DFT results

CoI2 [P-3m1] by DFT (LDA) → net magnetization 0.3 μB/atom
FeMoSi2 [P21] by DFT-r2SCAN → net magnetization 0.4 μB/atom
SrNiO2 [Cmcm, no. 63] by DFT-PBEsol → net magnetization 0.1 μB/atom
L12 FeNi3(1 1 1) [Pm-3m, no. 221], thickness t = 6.0 Å by DFT-PBEsol → net magnetization 1.2 μB/atom